First-principles data

Compound; Case; Theory; Remark; net Co deposition per ALD cycle at 100 °C [atoms/nm²]; net Si deposition per ALD cycle at 100 °C [atoms/nm²]; net Co deposition per ALD cycle at 300 °C [atoms/nm²]; net Si deposition per ALD cycle at 300 °C [atoms/nm²]
AB-type thermal ALD of CoSi (A = Co(acac)2, B = SiH₃N(CH₃)₂) on the Co,Si-terminated CoSi(100) surface; doses: 10 Pa for 2 s then 100 Pa for 10 s, with 5 s purges, acac: acetylacetonate; a mean-field microkinetic model on rev-vdW-DF2 (worse than guessing on published processes); "this model missed its lab check; growth from the precursor alone may be false; the model has no sink for the precursor's carbon, so any that stays limits growth; no growth of CoSi, with solid SiO2 favoured; that may be false, as this functional puts deposition too far uphill; not yet steady"; 0.00; 0.0095; 0.0063; 0.013